Calculated properties

| Crystal | Space group | Case | Method | Remark | Result |
|---|---|---|---|---|---|
| MnFe6Ga6 | Immm | - | PET-OMat-S (machine-learned potential) | - | shear modulus (Hill average) 66.43 GPa; Young's modulus (Hill average) 167.9 GPa; Poisson's ratio (Hill average) 0.264; longitudinal speed of sound in a polycrystal 5.262 km/s; transverse speed of sound in a polycrystal 2.979 km/s; elastic Debye temperature 411.2 K |
| CoCu5 | Cmmm | under an applied pressure of 5 GPa | SevenNet-l3i5 (machine-learned potential) | - | shear modulus (Hill average) 56.18 GPa; Young's modulus (Hill average) 154.7 GPa; Poisson's ratio (Hill average) 0.376; longitudinal speed of sound in a polycrystal 5.558 km/s; transverse speed of sound in a polycrystal 2.474 km/s; elastic Debye temperature 369.8 K |
| Cr7S8 | C2/m | - | MACE-MPA-0 (machine-learned potential) | not the ground state | shear modulus (Hill average) 34.10 GPa; Young's modulus (Hill average) 79.75 GPa; Poisson's ratio (Hill average) 0.169; longitudinal speed of sound in a polycrystal 4.406 km/s; transverse speed of sound in a polycrystal 2.780 km/s; elastic Debye temperature 364.8 K |
| Rb2Ge2PAs | P3m1 | - | DFT-PBEsol | - | shear modulus (Hill average) 22.81 GPa; Young's modulus (Hill average) 56.37 GPa; elastic constant C11 69.13 GPa; elastic constant C12 22.56 GPa; elastic constant C13 18.72 GPa |
| Sc4RhCu2Sn | R-3m | - | PET-OMat-S (machine-learned potential) | - | shear modulus (Hill average) 34.19 GPa; Young's modulus (Hill average) 90.96 GPa; elastic constant C11 141.5 GPa; elastic constant C12 76.25 GPa; elastic constant C13 54.60 GPa; elastic constant C33 149.4 GPa |
| Fe2NiB2 | P4/mbm | - | SevenNet-0 (machine-learned potential) | - | shear modulus (Hill average) 105.3 GPa; Young's modulus (Hill average) 278.2 GPa; elastic constant C11 410.8 GPa; elastic constant C12 245.4 GPa; elastic constant C13 199.0 GPa; elastic constant C33 289.6 GPa |
| MnFe2SiGe | Pm | - | PET-OMat-S (machine-learned potential) | - | shear modulus (Hill average) 73.31 GPa; Young's modulus (Hill average) 187.3 GPa; highest zone-centre vibration of the computed cell 404.1 cm⁻¹; energy relative to the P2/m order 1.181 meV/atom; Poisson's ratio (Hill average) 0.277; longitudinal speed of sound in a polycrystal 5.849 km/s |
| Fe2PdAlC | P4/mmm | - | DFT (r2SCAN) | doubtful | shear modulus (Hill average) 65.63 GPa; Young's modulus (Hill average) 174.5 GPa; elastic constant C11 294.2 GPa; elastic constant C12 149.7 GPa; elastic constant C13 81.09 GPa; elastic constant C33 324.4 GPa |
| sodium chromium disulfide (NaCrS2) | P-3m1 | keeping the NaRhS2 lattice | PET-OMat-S (machine-learned potential) | - | shear modulus (Hill average) 36.78 GPa; Young's modulus (Hill average) 91.77 GPa; elastic constant C11 120.6 GPa; elastic constant C12 33.20 GPa; elastic constant C13 32.97 GPa; elastic constant C33 106.8 GPa |
| VPd2Cu | Fmmm | - | MACE-MPA-0 (machine-learned potential) | - | shear modulus (Hill average) 75.16 GPa; Young's modulus (Hill average) 195.3 GPa; Poisson's ratio (Hill average) 0.299; longitudinal speed of sound in a polycrystal 5.207 km/s; transverse speed of sound in a polycrystal 2.787 km/s; elastic Debye temperature 384.1 K |
| chromium(II) diphosphate (Cr2P2O7) | P2_1/c | - | PET-OMat-S (machine-learned potential) | - | shear modulus (Hill average) 42.98 GPa; Young's modulus (Hill average) 109.5 GPa; Poisson's ratio (Hill average) 0.274; longitudinal speed of sound in a polycrystal 6.311 km/s; transverse speed of sound in a polycrystal 3.521 km/s; elastic Debye temperature 508.4 K |
| HfTiNi | Pnma | - | DFT (r2SCAN) | - | shear modulus (Hill average) 44.85 GPa; Young's modulus (Hill average) 122.0 GPa; Poisson's ratio (Hill average) 0.360; longitudinal speed of sound in a polycrystal 4.627 km/s; transverse speed of sound in a polycrystal 2.162 km/s; elastic Debye temperature 285.0 K |